Calculations on the gas-phase dissociation tfac → CH3C(O)CHCO + CF3 (parent molecule: the neutral radical of the trifluoroacetylacetonato ligand) with ωB97M-V//ωB97X-D3(BJ) (remark: not checked against measurements) yield a dissociation energy at 0 K of 1.22 eV.

With r2SCAN, we obtain for a free-standing wire, 1.32 nm across and running along [110], of Ag [Fm3̄m] (temperature 300 K, axial current flow, 23 atoms in the 1D unit cell) (remark: not checked against measurements) a ballistic conductance Gb of 15.5 G₀, a ballistic conductance per unit cross-sectional area of 0.876 ×10¹⁵ S/m², a ballistic G/A as a fraction of the bulk value of 0.966 and a bulk-normalized conductivity (CRTA, same τ as bulk) of 0.851.

With TASK, we obtain for interstitial H near the interfaces of Hf₀.₅Zr₀.₅O₂ on an interfacial SiO₂ layer on Si(001) (depth 1.0 Å in Si at interface 1 (top (001) Si face against SiO₂), bonded to 2 Si in charge state +1 and to 1 Si in charge state -1) (remark: one site in one model; shallow levels aren't counted; its depth differs with its charge) a q(EF = E_VBM), Si of 1 e and an equilibrium charge state at EF = EC in Si of -1 e.

Calculations on the V_Ti–F complex in TiAl₃ [I4/mmm] (F coordinated by 3 Al, vacancy formation energy included, F referenced to F₂ gas and removed Ti to elemental Ti) with r2SCAN (remark: not checked against measurements) yield a solution energy without ZPE correction of -0.32 eV and a heat of solution with zero-point correction of -0.31 eV.

With PBE0-D3(BJ)//ωB97X-D3(BJ), we obtain for the gas-phase dissociative electron attachment e⁻ + SiMe3(NH2) → SiMe3 + NH2⁻ (remark: not checked against measurements) a thermodynamic energy threshold E_thr at 0 K of 3.90 eV.

With HSE06 ΔSCF on r²SCAN geometries, we obtain for a Ga atom (neighbours O at 1.83, 1.84 and 1.85 Å; H at 1.61 Å; nearest metal Ga at 2.91 Å; 1.61 Å from the defect) at an O vacancy holding one H (charge +1; as H on metal; the missing O was bonded to 3 Ga; nearest metals Ga at 1.7 Å, Ga at 1.9 Å, Ga at 2.1 Å, Ga at 3.3 Å and Ga at 3.4 Å) in amorphous Ga₂O₃ (remark: not checked against measurements; a learned potential made the glass; without the cell's charged background, about 0.2 eV higher per unit of positive charge) a Ga 2p binding energy relative to the average for gallium in the defect-free film of 0.09 eV.

With ωB97M-V//ωB97X-D3(BJ), we obtain for the gas-phase dissociative ionization e⁻ + SnCl3(OPh) → SnCl2(OPh)⁺ (rearranged) + Cl + 2 e⁻ (remark: not checked against measurements) a thermodynamic energy threshold E_thr at 0 K of 10.82 eV.

Calculations on the reaction Hf(MeCp)2Me(OMe) → C14H19HfO* + H* (by C-H scission; Hf(MeCp)2Me(OMe) = methoxo(methyl)bis(methylcyclopentadienyl)hafnium) at a full inhibitor layer of (dimethylamino)trimethylsilane (bound by SiMe3(NMe2) → SiC5H14N* + ½ H2; 1.9 per nm²), less one molecule per cell, on bare Ru(0001) (1.57 nm² cell) with optB88-vdW//r²SCAN+rVV10 (remark: not checked against measurements; other bonds change too; the inhibitors move aside, over an unknown barrier) yield a reaction energy from the separated reactants to the adsorbed products of -2.30 eV.

Calculations on the product complex for the gas-phase abstraction reaction MoOCl₄ + CH₃ → MoOCl₃ + CH₃Cl (calculated as a doublet) with PBE0-D3(BJ)//ωB97X-D3(BJ) (remark: not checked against measurements) yield an enthalpy change from the free reactants at 298 K of -195.5 kJ/mol.

With HSE06 on r²SCAN geometries, we obtain for an O atom (neighbours Ga at 1.86 Å (which has 3 O), Zn at 1.90 Å (4 O), Zn at 1.94 Å (5 O); 2.87 Å from the defect) at an O vacancy (charge +1; the missing O was bonded to 2 Ga and 1 Zn; nearest metals Ga at 1.6 Å, Zn at 2.6 Å, Ga at 2.7 Å, Ga at 3.1 Å and Zn at 3.2 Å) in amorphous Ga-Zn oxide (Ga:Zn = 1:1) (remark: a learned potential made the glass; this form is never the stable one in HSE06) a s-projected atomic spin population (PAW sphere) of 0.008 electrons and a p contribution to the atom's net spin in its projector augmented-wave (PAW) sphere of 0.054 electrons.

Calculations on an isolated pair of neutral Zr and Bi atoms (lowest electronic state found, relative to the separate atoms) with scalar-relativistic ωB97M-V (remark: not checked against measurements; lacks spin-orbit coupling, which matters here) yield an E_int at R = 1.8 Å of 12.39 eV, an E_int at R = 2 Å of 4.027 eV, an E_int at R = 2.2 Å of 0.061 eV and an E_int at R = 2.4 Å of -1.435 eV.

With RPBE, we obtain for a substitutional copper impurity in W [Im3̄m] (remark: the same calculation in PBEsol missed its lab check) a one third of the trace of the isotropic elastic dipole tensor, Tr(P)/3 (positive if the defect expands the lattice) of -4.9 eV.